We ran r²SCAN with the RPA's correction on a neutral palladium vacancy defect (VPd) in cubic ScPd2Cd (Fm-3m) and found that its energy of a vacancy of Pd with the RPA's correction is 1.69 eV.